{"compound": "Ni2Co3Fe2", "space_group": "R3m, rhombohedral", "system": "(11-20) slab, 3.7 Å thin film", "method": "r²SCAN+rVV10", "remark": "doubtful: it includes the strain energy of another functional's geometry", "surface formation energy [J m⁻²]": 2.72}